DFT results

[PET-OMat-S (machine-learned potential)] Hf3RuRh2 intermetallic [P4/mmm]: atomic volume = 17.3 Å^3/atom